Computed values

formula	case	method	remark	number of unpaired spins in charge state +3	number of unpaired spins in charge state -1	number of unpaired spins in charge state -3
t-O2Zr	Na_Zr	r2SCAN meta-GGA	the spin is unsure	2	0.0	0.0